Task: estimate the HSE06 on r²SCAN geometries result for an O atom (bonded to 1 In and 3 Zn; 3.38 Å from the defect) at an O vacancy (charge +2; the missing O was bonded to 1 In, 1 Ga and 1 Zn; nearest metals Ga at 2.1 Å, In at 2.5 Å, Zn at 2.5 Å, In at 3.3 Å and Ga at 3.4 Å) in low-density non-crystalline InGaZnO₄ (mass density 4.75 g/cm³) (remark: such values missed their lab check; a learned potential made the glass).
Answer: C_Q(¹⁷O) -1.66 MHz